HSE12s run on Ti3Zn (P63/mmc) finished: average volume per atom = 16 Å^3/atom